[HSE06 hybrid DFT] OsBiSe (space group P21/c), (010) surface, 16.0 Å film: VBM depth below vacuum = 4.67 eV
[BEEF-vdW] tetragonal Cs1 O4 Os1 Rb2 (space group I-4m2): DOS near E_F (about ±0.4 eV) = 0.394 states/eV per atom, near-E_F spin polarization = 81.91 %, highest spin moment of any atom = 0.628 μB